DFT results

When Co₂GdGe₂ [No. 139] is calculated with DFT (PBEsol) (remark: not the ground state; without LO-TO splitting), the highest zone-center phonon frequency is 306 cm⁻¹.